Computed values

## Mn4Fe2Ga3 [I4/mmm], (109) surface
r2SCAN results
surface energy σ: 1.33 J m⁻²

## CaHg6Lu [P-6m2], (10-10) facet
r2SCAN results
surface energy σ: 0.56 J m⁻²

## AgCaZn [Pnma], (101) facet
r2SCAN results
surface energy σ: 0.69 J m⁻²

## Ga3Zr2 [Fdd2], (011) facet
r²SCAN+rVV10 results
surface energy σ: 2.07 J m⁻²

## O2Pb3Se [Cmcm], (130) facet
r2SCAN results
surface energy σ: 0.18 J m⁻²

## CaCu2O2 [Pnma], (100) facet
r2SCAN results
surface energy σ: 0.93 J m⁻²

## Pd5Se4 [I4/m], (110) surface
r2SCAN results
surface energy σ: 0.32 J m⁻²

## P8Ra [P-1], (101) facet
r2SCAN results
surface energy σ: 0.52 J m⁻²